DFT results

compound; symmetry; case; method; result
tetragonal Sc2V2GeSi; P4mm; -; DFT-LDA; "N(E) within ~0.2 eV of E_F 1.128 states/eV per atom; maximum atom-resolved spin moment 0.035 μ_B"
orthorhombic MnFePtCo5; Pmmm; -3.6% uniaxial strain along [001]; BLYP; "N(E) within ~0.2 eV of E_F 1.540 states/eV per atom; spin polarization near E_F 2.64 %; maximum atom-resolved spin moment 2.452 μ_B"
cubic Lu6AuCd; Pm-3; at 6 GPa; r2SCAN meta-GGA; N(E) within ~0.2 eV of E_F 0.817 states/eV per atom
tetragonal copper(II) oxide; P4_2/mmc; +3% biaxial strain in the (001) plane; r2SCAN meta-GGA; "N(E) within ~0.2 eV of E_F 0.524 states/eV per atom; mean magnitude of the group velocity on the Fermi surface 3.172 10⁵ m/s"